{"formula": "Fe-Co-Pt-Ni compound FeCoPtNi5", "sg": "P4/mmm", "case": "Pb replacing Pt, substituted fraction x = 1/4", "xc": "PBEsol", "energy of substitution [eV]": 1.2}
{"formula": "strontium hafnium oxide (SrHfO3)", "sg": "Pnma", "case": "Y replacing Sr, substituted fraction x = 1/8", "xc": "HSE06", "remark": "doubtful: it includes the strain energy of another functional's geometry", "energy of substitution [eV]": 1.6}
{"formula": "TaSe3", "sg": "P21/m", "case": "Fe substituting for Ta (site 2 of 2), 1 in 8", "xc": "rVV10", "energy of substitution [eV]": 2.9}
{"formula": "Cd7S2Se3Te2", "sg": "Cm", "case": "Sb replacing Te (site 2 of 2), substituted fraction x = 1/6", "xc": "r²SCAN+D4", "energy of substitution [eV]": 1.6}
{"formula": "KAuCdSe2", "sg": "P-1", "case": "Sr substituting for K, 1 in 6", "xc": "PET-OMat-S (machine-learned potential)", "energy of substitution [eV]": -0.8}
{"formula": "Al2InAs2Sb", "sg": "Pm", "case": "Ga replacing In (next to 3 As and 1 Sb), substituted fraction x = 1/4", "xc": "TPSS", "remark": "doubtful: it includes the strain energy of another functional's geometry", "energy of substitution [eV]": -0.3}
{"formula": "Ba2Pd4As3Bi", "sg": "C222", "case": "Cu replacing Pd (site 2 of 3), substituted fraction x = 1/12", "xc": "HSE06", "energy of substitution [eV]": 0.6}
{"formula": "Zn2SnSiAs4", "sg": "I-4", "case": "In substituting for Zn (site 1 of 2), 1 in 8", "xc": "r2SCAN", "remark": "doubtful", "energy of substitution [eV]": 1.0}